| crystal | symmetry | system | method | depth of the dopant acceptor level from the nearest band edge [eV] |
|---|---|---|---|---|
| Se2O5 | P21/c | As on Se's site | derived from HSE06, and from the study of a defect (r2SCAN+rVV10, against HSE06's band edges, with one trapped carrier's self-interaction removed) | 1.50 |
| rutile GeO2 | P42/mnm | Ga on Ge's site | derived from HSE06, and from the study of a defect (r2SCAN, against HSE06's band edges, with one trapped carrier's self-interaction removed) | 0.66 |
| PbMg$_2$O$_4$ | Fd$\bar{3}$m | Li atom occupying a Mg lattice site | derived from HSE06, and from the study of a defect (r2SCAN, against HSE06's band edges, with one trapped carrier's self-interaction removed) | 0.97 |
| CdZn$_3$O$_4$ | Pmn2$_1$ | Li atom occupying a Zn lattice site | derived from HSE06, and from the study of a defect (r2SCAN+rVV10, against HSE06's band edges, with one trapped carrier's self-interaction removed) | 0.21 |
| Cu$_2$Zn$_2$Ge$_3$I$_{12}$ | C2/m | Ga atom occupying a Ge lattice site | derived from HSE06, and from the study of a defect (r2SCAN+rVV10, against HSE06's band edges) | 1.07 |
| ZnSeO$_3$ | Pnma | As atom occupying a Se lattice site | derived from HSE06, and from the study of a defect (r2SCAN+rVV10, against HSE06's band edges, with one trapped carrier's self-interaction removed) | 2.15 |
| Bi$_2$Si$_2$O$_7$ | C2/m | B atom occupying a Si lattice site | derived from HSE06, and from the study of a defect (r2SCAN, against HSE06's band edges, with one trapped carrier's self-interaction removed) | 0.83 |
| ZnGe$_2$I$_6$ | P$\bar{3}$m1 | Ga atom occupying a Ge lattice site | derived from HSE06, and from the study of a defect (r2SCAN+rVV10, against HSE06's band edges) | 1.03 |
| Ac$_3$VO$_7$ | P6$_3$ | Sr atom occupying an Ac lattice site | derived from HSE06, and from the study of a defect (r2SCAN, against HSE06's band edges, with one trapped carrier's self-interaction removed) | 1.14 |
| Ba$_4$Sr$_4$Ca$_4$H$_5$F$_{19}$ | P$\bar{4}$2m | Na atom occupying a Ca lattice site | derived from HSE06, and from the study of a defect (r2SCAN, against HSE06's band edges) | 2.34 |
| Ge(SeO$_3$)$_2$ | Pa$\bar{3}$ | As atom occupying a Se lattice site | derived from HSE06, and from the study of a defect (r2SCAN+rVV10, against HSE06's band edges, with one trapped carrier's self-interaction removed) | 2.60 |
| Ta2O5 | C2/m | Zr on Ta's site | derived from HSE06, and from the study of a defect (r2SCAN, against HSE06's band edges, with one trapped carrier's self-interaction removed) | 0.77 |